Calculations on the Ruddlesden–Popper (RP) compound Ca$_3$Ti$_2$O$_7$ (stress-free, space group Cmc21, the ideal Ruddlesden-Popper cell's axes a ≤ b, single domain at 0 K and fixed strain) with GGA-PBEsol (remark: the same calculation in r2SCAN+rVV10 missed its lab check; the cell is polar, so this may be a frozen ferroelectric's response) yield a large-signal permittivity along b over ±1 MV/cm of 101, an induced dipole moment per unit volume along b at 1 MV/cm (dielectrically stiffer sense) of 6.12 μC cm⁻², a stored energy density ∫E dP from 0 to 1 MV/cm along b, on the stiffer side of the P–E curve of 2.80 J/cm³, an induced polarisation along the b axis at 1 MV/cm (softer polarity) of 11.55 μC cm⁻² and a W$_{st}$ (1 MV/cm, E ∥ b, softer sense) of 6.32 J/cm³.
Calculations on (benzene)(1,3-cyclohexadiene)ruthenium adsorbed on Si(100)-(2×1), with one Cl on each dimer atom (intact molecule, surface coverage 0.85 nm^-2) with RPBE-D3//r2SCAN+rVV10 (remark: not checked against measurements; the gap nearly closes, so it's sensitive to the cell and method) yield an E$_{ad}$ (negative values indicate attraction to the surface) of -0.53 eV.